DFT results

Compound & Space group & Theory & Remark & Magnetic moment [μB/atom] \\
\hline
PbSr2 & P6_3/mmc & DFT-HSE06 & - & 0.00 \\
Ga7O32Ti2V7 & P1 & DFT-r2SCAN & - & 0.00 \\
Gd2O3 & P-1 & DFT-r2SCAN & the magnetic order is undecided & 0.23 \\
Ga6ON5 & P3m1 & DFT-r2SCAN & - & 0.00 \\
B3BeMn & Pmn2_1 & DFT-r2SCAN & - & 0.00 \\
GeO16Te4Tl12 & I-43m & DFT-HSE06 & - & 0.00 \\
Ca5O13Ti4 & Cmc2_1 & DFT-r2SCAN & - & 0.00 \\
C4Na5S2 & Cmcm & DFT-r2SCAN & - & 0.00 \\
Li2Te2Zn & Fdd2 & r²SCAN+rVV10 & - & 0.00 \\
CsIn2KSb8 & P2 & r²SCAN+rVV10 & - & 0.00 \\
Hg4S5Se2Zn3 & C2 & DFT-r2SCAN & - & 0.00 \\
O6Sr2VW & Fm-3m & DFT-r2SCAN & - & 0.00 \\
GeRu & Pnma & DFT-r2SCAN & - & 0.00 \\
NbReS4 & Pmma & HSE06+D3 & - & 0.00 \\
B3 beryllium selenide & - & DFT-r2SCAN & - & 0.00 \\
AlZn & I4_1md & DFT-r2SCAN & - & 0.00 \\
CuMoO7W & C2 & DFT-r2SCAN & - & 0.00 \\
Co6FeMn & P4/mmm & DFT-r2SCAN & - & 2.22 \\
Ge2Te3 & P-31m & optB86b-vdW & - & 0.00 \\
CaMg2 & Fd-3m & DFT-PBEsol & - & 0.00 \\
Al3C3Zr & P6_3/mmc & DFT-PBEsol & - & 0.00 \\
CsHo2Te3 & P-3m1 & DFT-r2SCAN & 4f moments left out & 0.00 \\
GaIn5O8 & F-43m & r²SCAN+rVV10 & - & 0.00 \\
Ga4O10Sc3 & R-3m & DFT-r2SCAN & - & 0.00 \\
MgNb2O4 & P-3m1 & r²SCAN+rVV10 & - & 0.00 \\
Pt2TiZn & Fm-3m & DFT-r2SCAN & - & 0.00 \\
Sb2Se2SrTe8 & C222_1 & DFT-r2SCAN & - & 0.00 \\
NaMo3Tc3Te6Se2 & R3 & r²SCAN+rVV10 & - & 0.00 \\
Ag3CO2Ti2 & R-3m & DFT-PBEsol & - & 0.00 \\
CuIn3Ru2Zr3 & P-62m & DFT-r2SCAN & - & 0.00 \\
Sr2PtSb2 & Cmc21 & DFT-r2SCAN & - & 0.00 \\
CuMg2 & Fddd & r²SCAN+rVV10 & - & 0.00 \\